PBEsol run on rhombohedral Sr₃Ta₂O₈ [No. 166] finished: calculated widest gap in the density of states around EF = 4.141 eV, calculated E_gap (HOMO-LUMO) = 4.141 eV
PBEsol run on Mn3Cu4Ge2, (10-10) film, about 12 Å thick (on the ordered crystal's own axes), with Ni for the outermost Cu finished: electron work function = 4.55 eV
PBEsol run on Ni3Si [Pm-3m], Pd substituting for Si, 1 in 8 finished: density of states within about 0.4 eV of the Fermi energy = 0.951 states/eV per atom, spin polarisation in the vicinity of the Fermi level = -2.05 %, highest spin magnetic moment among all atomic sites = 0.021 μ_B
BEEF-vdW run on tetragonal UNI [No. 129] finished: enthalpy of formation = -1.48 eV/atom
SG4 run on orthorhombic ordered Hf₀.₇₅Zr₀.₂₅RhCuZn [No. 23] finished: density of states within about 0.4 eV of the Fermi energy = 0.551 states/eV per atom
HSE06 run on (112̄0) trigonal ordered Cd₀.₂₅Zn₀.₇₅Se₀.₅Te₀.₅ surface [No. 156], 8.4-Å-thick slab finished: γ_surf = 0.15 J m-2
rVV10 run on Hf3TiS8 [R-3m], sheet, 1 layer finished: enthalpy of formation = -1.53 eV/atom
HSE06 run on (110) orthorhombic Ag₂CuAl₄ surface [No. 44], 11.3-Å-thick slab (remark: doubtful: it includes the strain energy of another functional's geometry) finished: γ_surf = 0.65 J m-2
DD-r2SCANH run on rhombohedral Na₂LiTlCl₆ [No. 146] (remark: doubtful) finished: calculated widest gap in the density of states around EF = 5.559 eV
r2SCAN+rVV10 run on tetragonal SrVCoP₂ [No. 119], manganese-on-cobalt substitution (Mn_Co), substituted fraction x = 1/5 (remark: doubtful: it includes the strain energy of another functional's geometry) finished: substitution energy = -0.07 eV
MS0 run on tetragonal Y₂ScInO [No. 123] finished: density of states within about 0.4 eV of the Fermi energy = 0.651 states/eV per atom
HSE06 run on monoclinic Ta₅Se₈ [No. 12] finished: density of states within about 0.4 eV of the Fermi energy = 0.358 states/eV per atom